compound	symmetry	case	method	remark	result
cubic aluminium	Fm-3m, no. 225	isolated [100] wire in vacuum, 1.03 nm in diameter,, 21 atoms per unit cell	RPBE on rescaled r2SCAN geometries	-	density of states at the Fermi level 0.790 states/(eV atom)
NbAs	I41md	free-standing 0.69 nm thick (100) film, 4 atomic layers	PBEsol + non-self-consistent spin-orbit coupling on rescaled r2SCAN geometries	a slightly lower magnetic state may exist	density of states at the Fermi level 0.877 states/(eV atom)
cubic nickel disilicide	Fm-3m, no. 225	random vacancies on the Si sublattice, concentration 4% on the silicon sublattice, 2.9 per 100 sites overall	LDA on PBEsol geometries	-	density of states at the Fermi level 0.27 states/(eV atom)
Rh	Fm-3m	free-standing 0.95 nm thick (100) film, 5 atomic layers	PBEsol on rescaled r2SCAN geometries	-	density of states at the Fermi level 1.37 states/(eV atom)
CoSi2	Fm-3m	free-standing 0.82 nm thick (111) film, 8 atomic layers, both faces Si-terminated and cut 1.53 Å above the next Si layer	r²SCAN	-	density of states at the Fermi level 0.240 states/(eV atom)
cubic rhodium aluminide	Pm-3m, no. 221	freestanding (110) thin film (t = 1.47 nm), number of atomic layers N = 7	PBEsol + non-self-consistent spin-orbit coupling on rescaled r2SCAN geometries	-	density of states at the Fermi level 0.275 states/(eV atom)
cubic ruthenium monosilicide	Pm-3m, no. 221	isolated [110] wire in vacuum, 0.78 nm in diameter,, modeled as a periodic Ru8Si8 cell of 16 atoms	RPBE on rescaled r2SCAN geometries	-	density of states at the Fermi level 0.900 states/(eV atom)
hexagonal ruthenium metal	P63/mmc, no. 194	freestanding (0001) thin film (t = 0.85 nm), number of atomic layers N = 4	PBEsol + non-self-consistent spin-orbit coupling on rescaled r2SCAN geometries	-	density of states at the Fermi level 1.25 states/(eV atom)
WC	P-6m2	free-standing 1.06 nm diameter [0001] nanowire, 24 atoms per repeat, as W12C12	RPBE on rescaled r2SCAN geometries	functionals differ widely on its moments	density of states at the Fermi level 0.642 states/(eV atom)
cubic wolfram	Im-3m, no. 229	isolated [100] wire in vacuum, 1.27 nm in diameter,, 25 atoms per unit cell	PBEsol + non-self-consistent spin-orbit coupling on rescaled r2SCAN geometries	-	density of states at the Fermi level 0.706 states/(eV atom)
amorphous Ta48Al12C40 (a-Ta48Al12C40)	-	melt-and-quench method	PBEsol	some light atoms bonded to each other; one sample is partly crystalline; a learned potential made the glass	N(EF) 0.35 states/(eV atom)
NbSi2	P6222	randomly placed Si vacancies, 12.2 per 100 lattice sites, or 18% of the Si sites	r2SCAN on PBEsol geometries	many defects may have changed form on relaxing; not fully relaxed	density of states at the Fermi level 0.43 states/(eV atom)
Ru2Si	Pnma	randomly placed Si atoms on Ru sites, 6.2 per 100 lattice sites, or 9% of the Ru sites	PBEsol	-	density of states at the Fermi level 0.66 states/(eV atom)
cubic cobalt monosilicide	P213, no. 198	freestanding (100) thin film (t = 0.66 nm), film of 12 atomic layers, two mixed Co/Si surfaces cut 0.87 Å above the underlying Co/Si layer, top surface covered with an ordered fluorine adlayer of 5.2 atoms nm⁻²	r²SCAN	magnetic here, unlike the bulk, perhaps spuriously; functionals differ widely on its moments	Fermi-level DOS normalized per conductor atom 0.396 states/(eV atom)
amorphous Ir80P20 (a-Ir80P20)	-	melt-and-quench method	r2SCAN on PBEsol geometries	a learned potential made the glass	N(EF) 0.76 states/(eV atom)
cubic nickel monoaluminide	Pm-3m, no. 221	randomly distributed C interstitials, 2.8 per 100 host lattice sites, initially placed at the site picked by a machine-learned interatomic potential	PBEsol	the interstitials may not be on their most stable site; many interstitials left their starting site	density of states at the Fermi level 0.37 states/(eV atom)